DFT results

We ran r²SCAN on HSE06 geometries on Cd on Ga's site next to Mn on Ga's site in wurtzite GaN (P63mc) (charge +1, spin 1, about Cs symmetry, nucleus: Ga with 4 N at 1.93 to 2.04 Å, 3.18 Å from the atom with the most spin) and found that its nuclear quadrupole coupling constant (NQCC) of gallium-69 is 24.9 MHz and its local spin population from Voronoi analysis is 0.007 electrons.